Calculated properties

crystal & space group & theory & remark & ω$_{max}$(Γ) [cm-1] \\
\hline
Na$_{2}$LiSc$_{3}$S$_{6}$ & P2/m & PET-MAD-S 1.6 (machine-learned potential) & without LO-TO splitting & 412 \\